A vacancy–H defect pair (v_{F}–Hᵢ) in calcium fluoride (CaF₂) (#225) (charge 0, atom: Ca with 1 H at 2.35 Å and 7 F at 2.35 to 2.36 Å, 2.4 Å from the defect) was studied in HSE06 ΔSCF on r2SCAN geometries (remark: such values missed their lab check, which had only other elements; the H fills the vacancy), where its Ca 2p core-level shift relative to the perfect crystal equals -0.28 eV.